DFT results

DFT (r2SCAN) run on TiAu2 in I4/mmm, #139, (001) surface plane, 4.2 Å thick film finished: electronic density of states near the Fermi level (within about 0.2 eV) = 0.784 states/eV per atom, spin polarization around the Fermi energy = 58.67 %, maximum local spin moment = 1.172 μ_B
DFT (r2SCAN) run on TiCoSi in Pnma, #62, (100) surface plane, 9.2 Å thick film finished: electronic density of states near the Fermi level (within about 0.2 eV) = 0.699 states/eV per atom